Simulation summary

monoclinic ordered Hf₂In₀.₅Ga₀.₅ in #12 by r2SCAN meta-GGA (remark: doubtful: it relaxed to a cell whose proportions differ from the given one's by over 8%) -> volume 21 Å³/atom
monoclinic Zn₃AsI₃ in #6 by DFT (PBEsol) -> volume 30 Å³/atom